First-principles data

H_i near the pseudomorphic Si₀.₅Ge₀.₅/Si(001) interface, 4.2 Å into the Si₀.₅Ge₀.₅ from interface 1, 2 Si neighbours at charge +1, 1 Si at charge -1 | r²SCAN (remark: one site in one model; the same calculation in HSE06 missed its lab check) | ε(+1/-1) − E_VBM, Si₀.₅Ge₀.₅ 0.05 eV
near-interface Si dangling bond with two Si and one Ge back-bonds in the HfO₂/SiO₂/Si-strained Si₀.₅Ge₀.₅(001) stack, Si₀.₅Ge₀.₅ side, 0.6 Å from interface 1, i.e. the upper (001) face of Si₀.₅Ge₀.₅ meeting SiO₂ | HISS (remark: one site in one model; one charge is only metastable; the same calculation in HSE06 failed its lab check on Si and SiC) | ε(+1/0) − E_VBM, Si₀.₅Ge₀.₅ -0.21 eV